According to LDA, monoclinic Sr2Pd2Si3Ge3 (space group C2, No. 5) has a theoretical band gap of 0.00 eV.
According to PBEsol, a (11-20)-oriented trigonal Cs3RbNa2As2 surface (space group P3m1, No. 156) (13.5 Å thick) (remark: doubtful: the gap is so narrow that the bands may be crossed or inverted) has a theoretical smallest direct gap of 0.124 eV.
At the LDA level, a (100)-oriented tetragonal Sr2MnO3Cl surface (space group P4/nmm, No. 129) (3.9 Å thick) shows a theoretical band gap of 0.00 eV.
According to AM05, the (11-20) surface of Ca2AsI (space group R-3m) (6.5 Å film) has an electron affinity of 2.32 eV.
According to HSE06, a (010)-oriented orthorhombic CsOsNO3 surface (space group Pnma, No. 62) (3.6 Å thick) has an ionization energy of 7.72 eV.
At the WC level, the (111) surface of YGa3 (space group Pm-3m) (12.2 Å film) shows a density of states within about 0.2 eV of the Fermi level of 0.360 states/eV per atom.
At the PBEsol level, an As_Al^0 center (next to 2 As and 2 Sb) in tetragonal InAl3As2Sb2 (space group P-4m2, No. 115) (supercell size: 32 atoms, reference: pure elements) shows a formation energy of 1.65 eV.
According to LDA, a (001)-oriented cubic zirconium disulfide surface (space group Fd-3m, No. 227) (7.7 Å thick) has an electron affinity of 5.44 eV.